Computed values

In the lab, GaSe (2H) shows a band gap of 2.1 eV (indirect). gallium selenide in #12 was studied in MS2, where its theoretical VBM–CBM gap equals 1.05 eV.
TaV₃O₈ (tantalum vanadium oxide) in #65 (biaxial ε_∥ = +1.6%, (100) plane) was studied in DFT-PBEsol, where its theoretical VBM–CBM gap equals 0.00 eV.